DFT results

| compound | space group | system | method | remark | result | measured |
|---|---|---|---|---|---|---|
| 2H delafossite silver aluminate | - | - | r2SCAN meta-GGA | - | isotropic average of the lattice thermal conductivity tensor at room temperature 43.69 W/(m·K); κL (⊥ c, 300 K) 46.91 W/(m·K); c-axis component of the lattice thermal conductivity tensor at room temperature 37.24 W/(m·K); orientation-averaged phonon thermal conductivity at room temperature for isotopically pure material 44.25 W/(m·K) | - |
| Au2GaAlO4 | Pmma | - | r2SCAN meta-GGA | doubtful | isotropic average of the lattice thermal conductivity tensor at room temperature 21.85 W/(m·K); orientation-averaged phonon thermal conductivity at room temperature for isotopically pure material 21.95 W/(m·K) | - |
| Mg2Zn3O5 | I-4m2 | -1% biaxial strain in the (001) plane | PET-OMat-S+D3(BJ) (machine-learned potential) | - | isotropic average of the lattice thermal conductivity tensor at room temperature 29.51 W/(m·K); κL (⊥ c, 300 K) 34.59 W/(m·K); orientation-averaged phonon thermal conductivity at room temperature for isotopically pure material 31.71 W/(m·K) | - |
| CsYS2 | R-3m | - | PET-OMat-S (machine-learned potential) | - | isotropic average of the lattice thermal conductivity tensor at room temperature 2.939 W/(m·K); κL (⊥ c, 300 K) 3.242 W/(m·K); c-axis component of the lattice thermal conductivity tensor at room temperature 2.333 W/(m·K); orientation-averaged phonon thermal conductivity at room temperature for isotopically pure material 2.945 W/(m·K) | - |
| normal spinel magnesium orthostannate | Fd-3m | - | DFT (PBEsol) | - | isotropic average of the lattice thermal conductivity tensor at room temperature 25.76 W/(m·K); orientation-averaged phonon thermal conductivity at room temperature for isotopically pure material 26.91 W/(m·K) | - |
| Hf3ZrO8 | P-4m2 | -0.75% biaxial strain in the (100) plane | DFT (PBEsol) | doubtful | isotropic average of the lattice thermal conductivity tensor at room temperature 3.684 W/(m·K); κL (⊥ c, 300 K) 4.065 W/(m·K); c-axis component of the lattice thermal conductivity tensor at room temperature 2.923 W/(m·K); orientation-averaged phonon thermal conductivity at room temperature for isotopically pure material 3.688 W/(m·K) | - |
| B4PAsSb2 | Pmm2 | at 12 GPa | PET-OMat-S (machine-learned potential) | - | isotropic average of the lattice thermal conductivity tensor at room temperature 180.4 W/(m·K); orientation-averaged phonon thermal conductivity at room temperature for isotopically pure material 210.1 W/(m·K) | - |
| La2TaVO8 | I-4m2 | - | PET-OMAD-S (machine-learned potential) | - | isotropic average of the lattice thermal conductivity tensor at room temperature 2.605 W/(m·K); κL (⊥ c, 300 K) 2.098 W/(m·K); c-axis component of the lattice thermal conductivity tensor at room temperature 3.618 W/(m·K); orientation-averaged phonon thermal conductivity at room temperature for isotopically pure material 2.607 W/(m·K) | - |
| SrSc2HfO6 | P-3m1 | - | DFT (PBEsol) | doubtful | isotropic average of the lattice thermal conductivity tensor at room temperature 4.050 W/(m·K); κL (⊥ c, 300 K) 4.547 W/(m·K); c-axis component of the lattice thermal conductivity tensor at room temperature 3.056 W/(m·K); orientation-averaged phonon thermal conductivity at room temperature for isotopically pure material 4.054 W/(m·K) | - |
| Mg2TeSe | Pmc21 | - | DFT (PBEsol) | - | isotropic average of the lattice thermal conductivity tensor at room temperature 6.597 W/(m·K); orientation-averaged phonon thermal conductivity at room temperature for isotopically pure material 6.838 W/(m·K) | - |
| BiCuSeO | P4/nmm | at 12 GPa | DFT (PBEsol) | doubtful | isotropic average of the lattice thermal conductivity tensor at room temperature 4.100 W/(m·K); κL (⊥ c, 300 K) 4.746 W/(m·K); c-axis component of the lattice thermal conductivity tensor at room temperature 2.807 W/(m·K); orientation-averaged phonon thermal conductivity at room temperature for isotopically pure material 4.113 W/(m·K) | BiCuSeO (P4/nmm): thermal conductivity = 1.02 W/(m K) (undoped, literature value), thermal conductivity = 0.6 W/(m K) (polycrystal, 298 K, lattice part, undoped); BiCuSeO (P4/nmm) at ambient pressure: thermal conductivity = 1 W/(m K) (polycrystal, 298 K) |
| HfTiSi2O8 | C222 | -1.5% uniaxial strain along [010] | PET-MAD-S 1.6+D3(BJ) (machine-learned potential) | - | isotropic average of the lattice thermal conductivity tensor at room temperature 3.232 W/(m·K); orientation-averaged phonon thermal conductivity at room temperature for isotopically pure material 3.235 W/(m·K) | - |